Calculated properties

Q: What does rev-vdW-DF2//r2SCAN+rVV10 give for the reaction NH2(surface) + HBr(g) → Br(surface) + NH3(g) on β-Si3N4(10-10) with 4.5 NH2 and 4.5 NH per nm², after Br-for-NH2 exchange at 1.5 per nm² (cell area 1.32 nm²) (remark: not checked against measurements)?
A: The mean energy change of the reaction on going from zero to this coverage is -0.16 eV and the ΔE_r averaged over the coverage interval starting at 0.8 nm⁻² and ending at this coverage is -0.10 eV.

Task: estimate the r2SCAN on HSE06 geometries result for a complex of a Mg vacancy and B replacing Mg in B1 MgO (spin-1/2 center with charge 0, near-Cs symmetry) (remark: HSE06, which gave the structure, may spread the hole too far).
Answer: summed spin population Σρ(B) 0.00 electrons, summed spin population Σρ(Mg) -0.02 electrons and summed spin population Σρ(O) 1.02 electrons

Task: estimate the DFT-r2SCAN result for a Ga atom (bonded to 4 O at 1.81 to 1.95 Å) (the lower in coupling of 2 such) in amorphous Ga-Zn oxide (Ga:Zn = 1:1) (defect-free, quenched sample 5) (remark: such values missed their lab check; a learned potential made the glass).
Answer: ⁷¹Ga C_Q -17.8 MHz and quadrupole asymmetry parameter η 0.64

Q: What does DFT-PBEsol give for F atom adsorption on the (111) surface of Rh (Fm-3m) (F adsorbed mid-terrace on unreconstructed vicinal (332), coordinated to 2 terrace Rh, close-packed B-type steps (triangular microfacet), terrace width 12.3 Å, one F per 8.0 Å of step)?
A: The height relative to the unrelaxed terrace is 1.69 angstrom and the shortest fluorine-rhodium distance is 2.15 angstrom.

Task: estimate the DFT-r2SCAN result for GeTe (R3m) (polar rhombohedral structure, in uniaxial strain normal to (10-10), lateral lattice held).
Answer: elastic strain energy per atom under a tensile strain of 1.2% 1.1 meV/atom, elastic strain energy per atom under a tensile strain of 2.1% 3.1 meV/atom, elastic strain energy per atom under a tensile strain of 2.6% 4.4 meV/atom, elastic strain energy per atom under a tensile strain of 3% 5.9 meV/atom, elastic strain energy per atom under a tensile strain of 3.4% 7.3 meV/atom and elastic strain energy per atom under a tensile strain of 3.8% 8.5 meV/atom

Q: What does ωB97M-V//r2SCAN+rVV10 give for the etch reaction CaF2(s) + TMEDA(g) → CaF2(TMEDA)(g) (TMEDA = tetramethylethylenediamine) of CaF2 (bulk) (Fm-3m) (remark: only r2SCAN+rVV10 has a lab check's verdict)?
A: The overall ΔE per removed atom is 2.84 eV.

Q: What does HSE06 on r2SCAN geometries give for the P-4m2 phase of InAlP2 in which zinc substitutes for 12.5% of the indium atoms (1.4×10²¹ dopants per cm³) (ordered alloy, periodic dopants in charge state q = 0, undoped lattice parameters from r2SCAN, w/o SOC) (remark: not checked against measurements)?
A: The change in VBM energy due to doping, with the host atom cores as reference is 0.138 eV, the unfolded weight at the valence band edge E_v is 98 %, the VBM weight on Zn is 3.1 %, the conduction-band shift ΔE_c relative to the undoped crystal, aligned at the host cores is 0.105 eV, the band-unfolding weight of the CBM state is 100 % and the Zn share of the CB edge is 2.7 %.

Q: What does r2SCAN on HSE06 geometries give for an interstitial Ir atom in alpha-Al2O3 (R-3c) (charge +2, spin 1/2, about Ci symmetry, nucleus: O with 4 Al at 1.85 to 1.99 Å, 4.68 Å from the atom with the most spin, mean of 2 alike) (remark: in a test radical the isotropic part was over 25% off the all-electron value)?
A: The isotropic hyperfine interaction with the oxygen-17 nucleus is -6.09 MHz and the anisotropic part b of the ¹⁷O hyperfine interaction (A∥ = a_iso + 2b) is -1.02 MHz.